Simulation summary

Q: What does r2SCAN give for BaPt2Ge (space group Pnma, orthorhombic)?
A: The density of states at the Fermi energy including spin-orbit interaction is 0.45 per eV per atom.